DFT results

| Formula | Space group | Theory | Remark | Result |
|---|---|---|---|---|
| CsHoZnSe3 | Cmcm | HSE06, on r2SCAN+rVV10's cells | 4f levels left out | HSE06 gap pressure coefficient ∂Eg/∂p -74.7 meV per GPa; dE_g/d(ln V) (HSE06) 2.13 eV |
| Y6OsI10 | P-1 | HSE06, on r2SCAN+rVV10's cells | - | HSE06 gap pressure coefficient ∂Eg/∂p -56.8 meV per GPa; dE_g/d(ln V) (HSE06) 1.17 eV |
| CsNa2Pb2Cl7 | P4/mmm | HSE06, on r2SCAN's cells | - | HSE06 gap pressure coefficient ∂Eg/∂p -131.3 meV per GPa; dE_g/d(ln V) (HSE06) 3.56 eV |
| Cs2NaTlF6 | Fm-3m | HSE06, on r2SCAN's cells | - | HSE06 gap pressure coefficient ∂Eg/∂p 58.8 meV per GPa |
| TlCuZrSe3 | Cmcm | HSE06, on r2SCAN's cells | - | HSE06 gap pressure coefficient ∂Eg/∂p -5.7 meV per GPa |
| K5NaO2Br2 | Amm2 | HSE06, on r2SCAN+rVV10's cells | - | HSE06 gap pressure coefficient ∂Eg/∂p 87.9 meV per GPa |
| HgAuF4 | P-1 | HSE06, on r2SCAN's cells | - | HSE06 gap pressure coefficient ∂Eg/∂p -199.6 meV per GPa |
| YAgZn2Te4 | P3m1 | HSE06, on r2SCAN+rVV10's cells | - | HSE06 gap pressure coefficient ∂Eg/∂p -57.4 meV per GPa |